Compound & Space group & Functional & Volume per atom [Å3/atom] \\
\hline
YHBrI & P63mc & PET-MAD-S 1.6+D3(BJ) (machine-learned potential) & 24.1 \\